Calculated properties

Fe2Cu3 in I4/mmm, no. 139 / HSE / formation energy from the elements 0.08 eV atom⁻¹
CuTaN2 in I4_1/amd, no. 141 / PET-MAD-S 1.6 (machine-learned potential) / formation energy from the elements -0.69 eV atom⁻¹
Ir7Ga in Fm-3m / r²SCAN / formation energy from the elements -0.08 eV atom⁻¹
Cu2ZnSiSe2Te2 in Fmm2 / revTPSS (remark: doubtful: it includes the strain energy of another functional's geometry) / formation energy from the elements -0.17 eV atom⁻¹
W2IrPt in P4/mmm, no. 123 / GGA-PBEsol / formation energy from the elements -0.27 eV atom⁻¹
Fe2CrCSn in P4/mmm, no. 123 / DFT-LDA (remark: doubtful: it includes the strain energy of another functional's geometry) / formation energy from the elements 0.11 eV atom⁻¹
TaTiGe2Si2 in C2/m, no. 12 / r2SCAN+SOC / formation energy from the elements -0.24 eV atom⁻¹
In2Ga2S3Se in P3m1, no. 156 / r²SCAN (remark: doubtful: it includes the strain energy of another functional's geometry) / formation energy from the elements -0.71 eV atom⁻¹
SnGe5 in Imm2, no. 44 / WC / formation energy from the elements 0.02 eV atom⁻¹
CsTe in Pbam, no. 55 / LAK (remark: doubtful: it includes the strain energy of another functional's geometry) / formation energy from the elements -1.05 eV atom⁻¹
ZnHg4Se2Te3 in I-4m2, no. 119 / HSE / formation energy from the elements -0.35 eV atom⁻¹
Y2MnFe3Al4C2 in Fmmm, no. 69 / vdW-DF-cx (remark: doubtful: it includes the strain energy of another functional's geometry) / formation energy from the elements -0.39 eV atom⁻¹